transition state of the gas-phase ligand exchange Cu(acac)2 + SiH3N(CH3)2 → Cu(N(CH3)2)(acac) + SiH3OC(CH3)(CHC(CH3)(O)), doublet path; acac: acetylacetonate by ωB97X-D3(BJ) -> r_Cu–O (breaking bond) 2.37 Å, MBO of the breaking Cu–O bond 0.17, r_Si–N (breaking bond) 2.72 Å, MBO of the breaking Si–N bond 0.15, r(Cu–N) for the bond being formed 1.83 Å, Mayer's bond order for the nascent copper-nitrogen bond 0.89
gaseous InCl3(NHMe2), name: trichloro(dimethylamine)indium by B2GP-PLYP-D3(BJ)//ωB97X-D3(BJ) (remark: not checked against measurements) -> first vertical ionization energy 10.85 eV, adiabatic ionization energy (cation is a weakly bound complex of fragments) 9.25 eV, adiabatic electron affinity 1.35 eV, vertical detachment energy of the anion 2.62 eV
gas-phase reaction Pd(iPr-amd)2 + H2O → Pd(OH)(iPr-amd) + HiPr-amd, iPr-amd: N,N'-diisopropylacetamidinato by PBE0-D3(BJ) -> magnitude of the imaginary vibrational frequency at the first-order saddle point 145 cm-1, TS O-H bond distance (cleaving bond) 0.996 Å, TS Pd-N bond distance (cleaving bond) 2.542 Å, r‡(N···H), forming 1.708 Å, r‡(Pd···O), forming 2.546 Å
amorphous Si3N4 with 4.3 NH2 and 4.3 NH per nm², reaction N-H* + HfCl4 → N-HfCl3* + HCl at a full inhibitor layer of butylamine (bound by BuNH2 → C4H11N*; 1.7 per nm²), less one molecule per cell,, 1.16 nm² cell, gas at 10 Pa by transition-state theory on ωB97M-V//r2SCAN+rVV10 (remark: not checked against measurements; from a constrained structure, not a true saddle; its edge-sharing tetrahedra may be unusually reactive; one patch of a glass that a learned potential made; the products lie above the transition state; the slab has a lower form; with estimated vibrations) -> base-10 logarithm of the per-site net rate in s⁻¹ at 150 °C, assuming no competing reactions -3.5, base-10 logarithm of the per-site net rate in s⁻¹ at 250 °C, assuming no competing reactions 0.3, base-10 logarithm of the per-site net rate in s⁻¹ at 350 °C, assuming no competing reactions 2.9
the aqueous cleavage of the Ge-Si bond of GeH(GeH3)2-SiH3 (a cluster model of SiGe) by water, 3 further explicit waters, in pure water, direct path with no adduct by PBE0-D3(BJ)/SMD//B3LYP-D4 (remark: this method missed its lab check; the change with temperature is unreliable; ωB97M-V's barriers for Ge and SiGe are far above those from measured etch rates) -> log10(k_Eyring/s⁻¹) per bond at 80 °C in pure water -18.4, log10(k_Eyring/s⁻¹) per bond at 160 °C in pure water -13.9
Al (Fm-3m), free-standing 1.03 nm diameter [100] nanowire, 21 atoms per repeat by RPBE on rescaled r2SCAN geometries (remark: this method missed its lab check on elements' work functions) -> Φ 4.08 eV
NH2/OH/NH-terminated a-Si2N2O (1.7, 3.4 and 3.4 groups/nm², respectively), etch step (*NH)2(*O)SiF + HF(g) → (*NH)(*O)SiF2 + *NH2 (HF breaking the Si-N back bond), at the Si initially coordinated to one F (1.59 Å), one O (1.64 Å) and two N (1.69, 1.71 Å), cleavage of its 1.71 Å bond, 1.18 nm² surface cell by r2SCAN+rVV10 (remark: one patch of a glass that a learned potential made; one site of one small amorphous model; the surface is metastable, as it has a lower form) -> Si-F distance at the transition state (a bond that the reaction forms) 2.20 Å, N-H distance at the transition state (a bond that the reaction forms) 1.12 Å, fluorine–hydrogen separation in the transition state for the bond that breaks 1.37 Å, silicon–nitrogen separation in the transition state for the bond that breaks 1.82 Å, TS imaginary frequency (lower bound) 383 cm-1
gas-phase dissociation GeMe3(SiCl3)⁺ → GeMe3⁺ + SiCl3 by ωB97M-V//ωB97X-D3(BJ) (remark: not checked against measurements) -> reaction energy for dissociation at 0 K 0.81 eV
gaseous [BH2F]2 by PBE0-D3(BJ) -> permanent dipole moment 1.63 D, E_HOMO -9.83 eV, calculated HOMO-LUMO separation 9.41 eV, zero-point vibrational energy (ZPVE) 137.5 kJ mol⁻¹, standard molar entropy at 298 K 281 J/(mol K), harmonic ν̃ of the most intense IR band 1679 cm-1
4H-silicon carbide (P63mc, hexagonal), missing silicon atom next to nitrogen substituting for carbon (V_Si–N_C), 4H polytype, charge -2, spin 1/2, on the hexagonal site of C and the quasi-cubic site of Si, about C1 symmetry, nucleus: Si with 4 C at 1.84 to 1.90 Å, 1.84 Å from the atom with the most spin by DD-PBE0 on HSE06 geometries -> net unpaired spin inside the atomic Voronoi polyhedron 0.016 electrons
amorphous mixed oxide of indium, gallium and zinc in the atomic proportions 10:1:1, O atom (bonded to 4 In; 2.98 Å from the defect) at an O vacancy (charge +2; the missing O was bonded to 3 In and 1 Zn; nearest metals Zn at 2.1 Å, In at 2.2 Å, In at 2.3 Å, In at 2.3 Å and Ga at 3.4 Å) by r²SCAN (remark: not checked against measurements; a learned potential made the glass; without the cell's charged background, about 0.2 eV higher per unit of positive charge; with the core hole its sign may differ) -> ΔEB(O 1s, initial state) with respect to the pristine-film O average 0.17 eV, O 1s binding energy shift without final-state effects, relative to the same atom in the absence of the defect 0.03 eV
fragmentation of gaseous WF2(NH2)⁺ to WF(NH2)⁺ and a neutral F atom by ωB97M-V//ωB97X-D3(BJ) (remark: not checked against measurements; a ground state's spin is unsure) -> reaction energy for dissociation at 0 K 5.46 eV
substitutional Ti at the Ir site 2.3 Å below the Al/Ir-terminated IrAl(110) surface by rev-vdW-DF2 -> Ti height above the topmost atoms of the clean surface -1.88 Å, deviation of the titanium atom from the regular lattice position 0.46 Å, Ti–Ir NN distance 2.51 Å, Ti–Al NN distance 2.74 Å, Bader charge on Ti 1.21 e, maximum host-atom displacement 0.40 Å
aqueous half-reaction [Sn(OH)2(H2O)4]²⁺ + 2 e⁻ ⇌ [Sn(OH)2(H2O)] + 3 H2O by ωB97M-V/SMD//B3LYP-D4 with no outer waters and a literature proton hydration energy (remark: this method missed its lab check; the method's mean absolute error on like measurements is 0.49 V) -> E⁰ vs. standard hydrogen electrode 0.56 V
wurtzite CoO(0001) with 5.7 bridging OH per nm² (a model of cobalt's native oxide), reaction [C2H3O2]* + MoCl5 → Cl* + [C2H3O2]MoCl4* at a full inhibitor layer of acetic acid (bound by AcOH + OH* → C2H3O2* + H2O; 5.7 per nm²), less one molecule per cell,, 1.40 nm² cell by rev-vdW-DF2//r2SCAN+rVV10 (remark: not checked against measurements; from a constrained structure, not a true saddle; its electronic state is in doubt; this method nearly closes the oxide's gap) -> TS energy relative to separated reactants -0.38 eV, transition-state energy relative to the adsorbed state 0.86 eV
dimer-reconstructed Si(100)-(2×1) surface with each dimer atom capped by one F, etch step (*Si)SiF3 + *Si-F → *Si + *Si + SiF4(g) (SiF4 leaving, with a neighbour's F; once the site has reacted with 2 F2), surface unit cell of 1.18 nm² by transition-state theory on HSE06-D3(BJ)//r2SCAN+rVV10 (remark: r2SCAN+rVV10 missed its lab check on barriers) -> log10(k/s⁻¹) for barrier crossing at 25 °C -11.1, log10(k/s⁻¹) for barrier crossing at 250 °C -0.5, log10(k/s⁻¹) for barrier crossing at 600 °C 5.1
amorphous SiO2 with 4.1 Si-CH3 groups/nm², surface Si atom (bonded to 4 O; 2.2 Å below the adsorbate-free surface's top heavy atom) beside reacted Cl2 (split into CH3Cl (with CH3 from the slab, with no bond to the surface) and Cl (on Si)), θ = 0.69 nm⁻² by r2SCAN on r2SCAN+rVV10 geometries (remark: one small patch, and a learned potential made the glass; other products may be lower) -> net Bader charge of the silicon atom in the ground state 3.23 e, q_Bader(Si) with the core hole (hole charge included) 3.48 e
the gas-phase ligand exchange SiHCl3 + SiH2I2 → SiCl3I + SiH3I by transition-state theory with Eckart tunneling on ωB97M-V//ωB97X-D3(BJ) (remark: not checked against measurements) -> log10 of the per-collision reaction probability at 100 °C in the high-pressure limit -33.5, log10 of the per-collision reaction probability at 200 °C in the high-pressure limit -27.6, log10 of the per-collision reaction probability at 300 °C in the high-pressure limit -23.7, log10 of the per-collision reaction probability at 400 °C in the high-pressure limit -20.9
cobalt disilicide (CoSi2) (Fm-3m, cubic), self-supporting film (orientation (100), thickness 1.24 nm), ordered array of 7.1 hydrogen adatoms per nm² on the upper face of 9 atomic layers ending in silicon on both sides by RPBE on rescaled r2SCAN geometries -> electronic density of states D(EF) per atom of the conducting material 0.420 states/(eV atom)
an O vacancy with 2 N in place of 2 O beside it near the interface of amorphous HfO2 on amorphous In2O3, 1.3 Å into the amorphous In2O3 from interface 1 by HSE06 (remark: one site in one model; the glass itself may hold the carrier; a nearby site is lower; a lower state of another sort isn't counted; this method missed its lab check) -> trap energy ET − EV for the +4/+2 transition, with respect to the a-In2O3 valence band 1.14 eV
hafnium silicate (HfSiO4) (I41/amd, tetragonal), phosphorus substituting for silicon (P_Si), charge +1, atom: Hf with 8 O at 2.10 to 2.35 Å, 3.0 Å from the defect by PBEsol ΔSCF on r2SCAN geometries (remark: such values missed their lab check, which had only other elements; the frozen core may make Hf's shifts 10 to 20% too large) -> ΔBE(Hf 4f) vs. defect-free bulk 0.44 eV
gaseous CoCp(CO)(N2), name: carbonyl(cyclopentadienyl)(dinitrogen)cobalt by binary-encounter-Bethe (BEB) theory on Hartree-Fock orbitals with an ωB97M-V threshold (remark: not checked against measurements; its ionization threshold is unsure; Hartree-Fock's electronic state may differ from DFT's; a ground state's spin is unsure) -> total electron impact ionisation cross-section at 8 eV 0.230 Å², total electron impact ionisation cross-section at 10 eV 0.750 Å², total electron impact ionisation cross-section at 12 eV 1.45 Å², total electron impact ionisation cross-section at 15 eV 2.67 Å², total electron impact ionisation cross-section at 20 eV 5.59 Å², total electron impact ionisation cross-section at 30 eV 11.1 Å²
CCCCC_ads on iridium (111) by optB88-vdW//rev-vdW-DF2 (remark: the same calculation in rev-vdW-DF2 missed its lab check) -> formation energy ΔEf with respect to gaseous CH4 and H2 8.95 eV
hydroxylated monoclinic ZrO2(-111) with 4.5 bridging OH nm⁻², tricarbonyl(trimethylenemethane)ruthenium adsorbed on a full inhibitor layer of aniline (bound by aniline + OH* → C6H6N* + H2O; 2.3 per nm²), less one molecule per cell,, 1.33 nm² surface unit cell by transition-state theory on ωB97M-V//r2SCAN+rVV10 (remark: not checked against measurements; with estimated vibrations) -> Ea(molecular desorption, 250 °C) in the Arrhenius rate law 1.03 eV, base-10 logarithm of the rate constant for desorption of the intact molecule in s⁻¹ at 150 °C 4.6, base-10 logarithm of the rate constant for desorption of the intact molecule in s⁻¹ at 250 °C 7.0, base-10 logarithm of the rate constant for desorption of the intact molecule in s⁻¹ at 350 °C 8.6
the reaction CCC* → C2* + C* on Ni/Si-terminated NiSi(111) by harmonic transition-state theory on optB88-vdW//rev-vdW-DF2 (remark: the same calculation in rev-vdW-DF2 missed its lab check on barriers; a much lower path may exist) -> 200 °C forward rate constant, log10(k/s⁻¹) -8.1, 300 °C forward rate constant, log10(k/s⁻¹) -4.3, 400 °C forward rate constant, log10(k/s⁻¹) -1.6
InP:Si (F-43m, [Si] = 1.2×10²¹ cm⁻³, 6.25% of the In sublattice), periodically repeated neutral impurity, at the pure host's r2SCAN+rVV10 lattice constants, SOC not included by TASK on r2SCAN geometries (remark: the same calculation in HSE06 missed its lab check; the sampled k-points may miss some valleys) -> optical band gap widening (undoped host, same electron concentration, jellium background) 0.937 eV, m*_opt (undoped host + jellium, same electron concentration) 0.308 m0, unscreened ħω_p (undoped host, same electron count, jellium background) 2.34 eV
polar orthorhombic (Pca21) ZrO2 with Sc on 6.25% of the cation sites and compensating vacancies on 1.56% of the O sites, (111) film at +2% biaxial strain, one quasi-random Zr30Sc2O63 cell, uniform polarization reversal through the tetragonal structure by LDA (remark: the same calculation in r2SCAN+rVV10 missed its lab check; real films switch at far lower fields) -> intrinsic coercive field for forward switching, from the steepest slope of the energy path 5.9 MV/cm, homogeneous-switching coercive field from the path's steepest slope, backward 5.8 MV/cm
the gas-phase reaction Ti(NMe2)3 → Ti(NMe2)2 + NMe2 by ωB97M-V//PBE0-D3(BJ) (remark: not checked against measurements) -> ΔH_diss(298 K) of the bond 346.0 kJ mol⁻¹, reaction Gibbs free energy at 298 K and 1 bar 289 kJ mol⁻¹, reaction Gibbs free energy at 500 K and 1 bar 250 kJ mol⁻¹, reaction Gibbs free energy at 700 K and 1 bar 212 kJ mol⁻¹
the gas-phase protolysis CoCp2 + HCOOH → Co(HCOO)Cp + CpH by r2SCAN-D4//ωB97X-D3(BJ) (remark: the same calculation in ωB97M-V missed its lab check on activation energies; part of the path wasn't followed, so the barrier may be higher) -> activation enthalpy ΔH‡ at 298 K (quartet pathway, relative to isolated reactants) 69.0 kJ mol⁻¹
otherwise bare AlAs(110), reaction C2H5* → H* + C2H4(g) (β-hydride elimination; the group's β H atom goes to a surface As atom that is bonded to its site) at two bonded surface atoms (Al-C2H5 and bare As), surface cell area 1.36 nm² by RPBE//r2SCAN+rVV10 (remark: not checked against measurements) -> activation barrier 1.49 eV, reverse activation energy from the adsorbed products 0.43 eV, energetic span δE, max(Ej − Ei) with state j after state i, desorption included 1.49 eV
amorphous HfO2 with 6.7 F per nm², etch step *HfF5 + *O + HF(g) + HF(g) → *HfF5-F + *O-H + HF(g) (HF splitting its H-F bond over HfF5 and O, with a second HF as the proton's relay), at a site where one Hf atom starts bonded to F at 1.89, F at 2.06, F at 2.09, F at 2.15, F at 2.16, O at 1.96 Å, 1.19 nm² cell by ωB97M-V//r2SCAN+rVV10 (remark: not checked against measurements; a better way to the gas may need less; one patch of a glass that a learned potential made; one site of one small amorphous model; the surface is metastable, as it has a lower form) -> desorption energy of the volatile product 0.85 eV
O vacancy in the vicinity of the a-InGa3Zn2O8/a-HfO2 interface, 1.7 Å from interface 2 in a-InGa3Zn2O8, coordinated by 2 Ga, 1 In and 1 Zn by HISS (remark: one site in one model; a metastable level in HSE06; the glass itself may hold the carrier; includes a wider rearrangement of the stack; not converged with the cell's size; the same calculation in HSE06 missed its lab check) -> trap energy ET − EV for the +1/0 transition, with respect to the a-InGa3Zn2O8 valence band 2.96 eV